Simulation summary

an isolated pair of neutral Na and Nb atoms, lowest electronic state found, relative to the separate atoms by scalar-relativistic r2SCAN (remark: not checked against measurements) => interatomic potential at 0.5 Å 924.0 eV, interatomic potential at 0.6 Å 512.3 eV, interatomic potential at 0.7 Å 297.1 eV, interatomic potential at 0.8 Å 184.4 eV, interatomic potential at 0.9 Å 121.6 eV, interatomic potential at 1 Å 83.25 eV
beta-Ga2O3 (space group C2/m), C on O's site, threefold (two tetrahedral Ga neighbors) O site, neutral, C relaxed off the site, 1e20 defects/cm³, axes b < c < a by PBEsol (partly with r2SCAN force constants) + T-matrix and Boltzmann transport (remark: the same calculation in r2SCAN missed its lab check) => κ_L along a at 300 K 11.6 W/(m K), lattice thermal conductivity along the b axis at 300 K 18.5 W/(m K), lattice thermal conductivity perpendicular to the ab plane at 300 K 15.0 W/(m K)
gaseous GaAsC12H28 in the saturated vapor over solid Ga2(C8H18As)2(Et)4 (C8H18As has SMILES CC(C)(C)[As-]C(C)(C)C), molecular solid, space group: P2/c, formula units per primitive cell: 2, packing: hypothetical, from the In analog by r2SCAN-D4//rev-vdW-DF2 (remark: the same calculation in rev-vdW-DF2 missed its lab check on differences between like compounds; melting and decomposition are ignored; this method overstates metal-organics' vapor pressures, on average over tenfold) => mole fraction at the temperature giving a vapor pressure of 1 Torr 0.015
gas-phase ligand exchange between HfF₄ and Zn(C₂H₅)₂ to form Hf(C₂H₅)F₃ and Zn(C₂H₅)F by ωB97X-D3(BJ) => reacting Hf-F bond length in reactant 1 1.90 Å, Mayer bond order (MBO) of the reactive Hf–F bond in the first reactant 0.98, Hirshfeld charge q_Hf in reactant 1 1.07 e, r(Zn-C) for the reacting bond of reactant 2 1.96 Å, Mayer bond order in reactant 2 of the Zn–C bond involved in the reaction 0.97, net atomic charge of Zn in the second reactant from Hirshfeld analysis 0.48 e
an O vacancy near the interface of amorphous SiO2 on amorphous InGaZnO4 (model 2), 0.5 Å into the amorphous SiO2 from interface 2 by HSE06 (remark: one site in one model; shallow levels aren't counted; includes a wider rearrangement of the stack) => thermodynamically stable charge state with E_F at the valence band maximum of amorphous InGaZnO₄ 2 e, equilibrium charge state at E_F = E_C in a-InGaZnO₄ 0.00 e
Sc in place of Al paired with O in place of N at the 180° domain wall on (10-10) in wurtzite AlN, the zigzag inversion boundary IDB*, charge +1, defect at (0.333, 0.667, 0) and (0.333, 0.667, 0.5) of the non-polar parent's cell, one defect per 93 Å² of wall by r2SCAN+rVV10 (remark: not checked against measurements; uncorrected for its images' field, which can attract the wall) => energy of attraction between the defect and the domain wall (negative if they repel) 0.136 eV, unsigned energy difference of the defect between the two domains 0.293 eV
bilayer-stepped 4H-SiC(0001):H surface, reaction SiHCl(g) + H* → SiH2Cl* (insertion in a surface bond) at a surface C atom at a step's edge, 2.62 nm² supercell by transition-state theory on RPBE//r2SCAN+rVV10 (remark: not checked against measurements) => log10 of the rate in s⁻¹ per unoccupied site for gas-phase reactant at 1 Torr crossing the barrier at 1100 °C -3.5, log10 of the rate in s⁻¹ per unoccupied site for gas-phase reactant at 1 Torr crossing the barrier at 1350 °C -2.6, log10 of the rate in s⁻¹ per unoccupied site for gas-phase reactant at 1 Torr crossing the barrier at 1600 °C -1.8
gas-phase dissociation Mg(NMe2)(OH) → Mg(OH) + NMe2 by CCSD(T)//ωB97X-D3(BJ) (remark: not checked against measurements) => energy required to break the bond at T = 0 K 2.94 eV
a-InZnO (In:Zn = 1:1), interstitial H (charge 0; as H on metal; nearest metals Zn at 1.7 Å, Zn at 1.8 Å, In at 3.0 Å, In at 3.1 Å and Zn at 3.2 Å) by HSE06 on r2SCAN geometries (remark: not checked against measurements; a learned potential made the glass; the structure isn't a minimum in HSE06; this form is never the stable one in HSE06) => standard deviation of the complete electron paramagnetic resonance line shape from hyperfine coupling to indium, gallium and hydrogen nuclei 16.7 mT, standard deviation of the full EPR spectrum due to In, Ga and H hyperfine splittings excluding the largest-contributing nucleus 8.6 mT, spin-density participation ratio normalised to a cell of about 160 atoms 0.043
wurtzite Al₀.₇₅Sc₀.₂₅N doped with 8.33% B on the cation sites, (0001) film, -3% biaxial strain, Al₃₂Sc₁₂B₄N₄₈ SQS cell, homogeneous polarization switching via the h-BN-like structure by PBEsol => spontaneous polarization P_s (half the switched charge along c) 136.3 μC/cm2
amorphous oxide with a metal composition of In:Ga:Zn = 1:1:2, O atom (bonded to 2 In and 2 Zn at 1.92 to 2.30 Å), defect-free, melt-quenched sample 6 by r2SCAN with semicore states (remark: such values missed their lab check; a learned potential made the glass) => ¹⁷O quadrupole coupling constant (C_Q) -2.26 MHz
Ge in place of one Ni atom 4.2 Å below the Al/Ni-terminated NiAl(110) surface by BEEF-vdW on rescaled rev-vdW-DF2 geometries (remark: the same calculation in rev-vdW-DF2 missed its lab check on pure metals) => substitution energy of Ge for Ni relative to solid Ge and ferromagnetic bulk Ni 2.49 eV
reaction Ru(acac)3* → Ru(CH3C(O)CHC(CH2)O)(acac)2* + H* on Ru(0001) precovered with 12.6 Si per nm², 1.59 nm² cell, acac: acetylacetonate by optB88-vdW//rev-vdW-DF2 (remark: the same calculation in rev-vdW-DF2 missed its lab check on clean surfaces' barriers; the layer has a lower arrangement that the search missed; the barrier may be far too high, as the path may not begin at the reactant's lowest pose; the surface itself rearranges; the layer rearranges into a lower form than its reference; the search may have missed a lower arrangement of the layer; only an estimate, as no saddle converged; it binds differently on the clean surface) => ΔE_a,app (covered − clean), with gas-phase reference states 2.26 eV
interstitial molecular N₂ in amorphous InGaZnO₄ quenched at 3 K/ps, cavity-adjacent position occupied in the 0 charge state by molecular N₂, with a 2.54 Å In–N bond and the second N uncoordinated by metal, ε_F at the CBM, chemical potential taken from N₂ gas by DD-PBE0 (remark: a learned potential made the glass; not checked against measurements; without dispersion; one site in one model) => formation energy in charge state 0 1.47 eV
initially bare TiN(100), then modified (N replaced by 3 Cl: 1.4 per nm²), recoil ejection of Cl from the surface, kick along the outward normal to the Cl atom, which has 1 Cl-Ti bond to the surface and is outermost, 0.71 nm² cell at 0 K by r2SCAN molecular dynamics (remark: not checked against measurements; the fragment may still share charge with the slab where its flight was stopped) => critical recoil energy 4.17 eV, threshold recoil energy / frozen-atom removal energy 0.97
complexation reaction [Hf(OH)₄(H₂O)₂] + H₂O₂ ⇌ [Hf(HO₂)(OH)₃(H₂O)₂] + H₂O in aqueous medium, ligand, in any protonation state: peroxide by r2SCAN-D4/SMD//B3LYP-D4 with 12 explicit outer waters (remark: not checked against measurements, and ωB97M-V/SMD's mean absolute error on binding constants is 1.8 log units) => decimal logarithm of the equilibrium constant K at 25 °C 5.4
beta-Si₃N₄ (space group P6₃/m, No. 176), point defect Cr_{Si}, net charge 0, S = 1 spin state, roughly Cs-symmetric by DD-PBE0 on HSE06 geometries => total spin population on the Cr atoms 1.91 electrons, total spin population on the N atoms 0.04 electrons, total spin population on the Si atoms 0.05 electrons
gas-phase formation of Ti(OOH)F₃ and HF from TiF₄ and H₂O₂ by protonolysis by transition-state theory with Eckart tunneling on PW6B95-D3(BJ)//ωB97X-D3(BJ) (remark: the same calculation in ωB97M-V missed its lab check on rates) => log10 k at 100 °C (high-pressure limit, k in cm³ molecule⁻¹ s⁻¹) -18.3, log10 k at 200 °C (high-pressure limit, k in cm³ molecule⁻¹ s⁻¹) -17.4, log10 k at 300 °C (high-pressure limit, k in cm³ molecule⁻¹ s⁻¹) -16.8, log10 k at 400 °C (high-pressure limit, k in cm³ molecule⁻¹ s⁻¹) -16.3
amorphous oxide with a metal composition of In:Ga:Zn = 3:1:2, In atom (bonded to 5 O; 3.95 Å from the defect) at interstitial H (charge -1; as a hydroxyl; nearest metals Ga at 2.5 Å, In at 2.8 Å, Zn at 2.8 Å, Zn at 3.2 Å and Ga at 3.3 Å) by HSE06 on r2SCAN geometries (remark: such values missed their lab check, which had only other elements; a learned potential made the glass; it may ionize in a larger cell; metals trap two of the electrons, and in HSE06 such forms are almost never as stable as charge +1) => ¹¹⁵In quadrupole coupling C_Q (eQV_zz/h) 176 MHz
AlN in the NaCl (B1) structure containing 33.3% chromium on the metal sites, σ = 0, single SQS configuration, Al₃₂Cr₁₆N₄₈ by HSE06 on r2SCAN+rVV10 geometries (remark: not checked against measurements; an electronic state is unsure) => valence band offset relative to the wurtzite phase (anion-aligned) -1.26 eV, shift of the conduction band minimum from its wurtzite-phase value, referenced to the anions 0.31 eV
In3AlAs4 (space group P-43m), Mg on In's site, an ordered alloy by r2SCAN+rVV10 => magnesium Bader net charge at a total defect charge of -1 1.59 e
aqueous Si-O scission with H₂O₂ as the etching species (no O-O cleavage, Si(OSiH₃)₂F-OSiH₃ cluster for SiO₂), with 3 extra explicit water molecules and 1 M etchant, via an associative route by ωB97M-V/SMD//B3LYP-D4 (remark: this method missed its lab check) => electronic energy of the post-reactive complex measured from the reactants at infinite separation -3.6 kJ/mol
OSG network (SiCOH) of composition Si₂₇C₁₈O₄₅H₅₄ with 1.5 silicon atoms per CH3 group, one Cl2 molecule, transition-state structure in one cell's limiting constriction, whose centre lies 1.81 Å from the nearest atom of the undistorted network, shortest contact 2.61 Å from guest Cl to host H by r2SCAN+rVV10 (remark: the glass is a bond-switching model; for the intact gas, which may also react with the glass; a lower path may be missing; the top is approximate, as no saddle converged) => q_Bader(molecule) 0.01 e, intramolecular bond length 1.973 Å, largest single-atom displacement of the glass network 2.14 Å, deformation energy of the glass 0.75 eV
polar orthorhombic (Pca21) ZrO2 with Ca on 6.25% of the cation sites and compensating vacancies on 3.12% of the O sites, stress-free, one quasi-random Zr30Ca2O62 cell by r2SCAN+rVV10 (remark: the polar phase is strongly distorted) => average Bader charge of Ca 1.60 e, average Bader charge of Zr 2.69 e, average Bader charge of O -1.35 e
bromine-terminated silicon (111) with one Si-Br bond per top-layer atom, etch step (*Si)3SiBr + H2O(g) → (*Si)2SiBr(OH) + *SiH (H2O breaking the Si-Si back bond), cell area 1.15 nm² by transition-state theory on HSE06-D3(BJ)//r2SCAN+rVV10 with a CCSD(T) cluster correction (remark: r2SCAN+rVV10 missed its lab check on barriers; a higher saddle may lie on the way) => log10 of the forward rate per vacant site (s⁻¹) from the gas at a reactant partial pressure of 1 Torr and 25 °C -46.5, log10 of the forward rate per vacant site (s⁻¹) from the gas at a reactant partial pressure of 1 Torr and 250 °C -25.8, log10 of the forward rate per vacant site (s⁻¹) from the gas at a reactant partial pressure of 1 Torr and 600 °C -14.6
Hf₀.₅Zr₀.₅O₂, tetragonal, S.G. P42/nmc, 6.25% of cation sites occupied by Ti, +1% biaxial strain relative to the polar phase's (111) plane, lowest-energy orientation for this phase, one Hf₁₅Zr₁₅Ti₂O₆₄ SQS cell by r2SCAN+rVV10 (remark: this method missed its lab check) => energy relative to the polar orthorhombic Pca2_1 film 34.2 meV per formula unit
clean Mo(110), Cl atom (in Cl4Mo; bonded to Mo, and to 3 Mo of the surface; one of 2 alike) of the adsorbed product of the step MoCl5 → MoCl4* + Cl*, coverage 0.89 × 10¹⁴ cm⁻² by r2SCAN on r2SCAN+rVV10 geometries (remark: the product may have lower forms) => ground-state Bader charge of Cl -0.64 e, Bader atomic charge q(Cl) in the core-hole final state, hole charge counted -0.10 e, adsorbate's uptake of Bader electrons in response to core ionisation (overstates the charge transfer) 0.62, initial-state Cl 2p3/2 CLS range over like atoms (max − min) 0.07 eV
SF₆ adsorbed on a bare GaN(101̄0) slab, coverage 1.01 per nm², reacted: split into SF3 (on N), F (on N) and 2 × F (on Ga), 3 S-F bonds opened by ωB97M-V//r2SCAN+rVV10 (remark: not checked against measurements; other products may be lower) => reactive adsorption energy E_ads vs. gas-phase adsorbate (more negative = stronger binding) -2.65 eV
H-covered Si(001)-2×1, with its top two layers of Ge, reaction H* + H* → H2(g) (recombinative desorption) with one atom from each of two neighbouring top atoms that aren't dimerised (GeH-H and GeH-H), 2.36 nm² supercell by RPBE//r2SCAN+rVV10 (remark: not checked against measurements) => E_rxn to fully separated products -0.35 eV, pre-desorption reaction energy (to adsorbed products) -0.32 eV, E_des (product) -0.03 eV
gas-phase reaction CdMe2 + NH3 → CdMe(NH2) + CH4 by transition-state theory on ωB97M-V//PBE0-D3(BJ) (remark: not checked against measurements; a structure keeps a stray imaginary mode; the barrier from the reactants' complex may be much higher) => log10(k_obs/s⁻¹) under pseudo-first-order conditions, 100 Pa co-reactant, 200 °C -9.7, log10(k_obs/s⁻¹) under pseudo-first-order conditions, 100 Pa co-reactant, 300 °C -7.3, log10(k_obs/s⁻¹) under pseudo-first-order conditions, 100 Pa co-reactant, 400 °C -5.6
aqueous-phase Si-N cleavage by HF + H₃PO₄ in Si(NH₂)₃-NH₂ (SiN cluster model), 3 additional explicit water molecules, 1 M preassociated etchant, associative pathway by LC-ωPBE-D3(BJ)/SMD//B3LYP-D4 (remark: this method missed its lab check) => ΔG of the reactant complex vs. separated reactants (25 °C) -42.0 kJ/mol, G(TS1) − G(separated reactants) for Si–F formation at 25 °C -13.1 kJ/mol, ΔG for forming the first intermediate, an adduct, from the separate reactants at 25 °C -100.7 kJ/mol, G_rel of intermediate 2 (adduct, 25 °C, reference: reactants at infinite separation) -91.8 kJ/mol, relative Gibbs energy of TS3 at 25 °C (Si-O bond formation and H transfer, separated reactants = 0) -68.7 kJ/mol, G_rel of the 3rd intermediate (adduct, T = 25 °C, zero at isolated reactants) -145.8 kJ/mol
α-Al2O3 (space group R-3c), Hf on Al's site, net spin 0 μB at charge -1 and 1 μB at charge -2 by r2SCAN (remark: one charge would lose its carrier to a band; from an extrapolated curve; such barriers missed their lab check, and real ones can be far lower) => Marcus barrier for electron capture in charge state -1 0.34 eV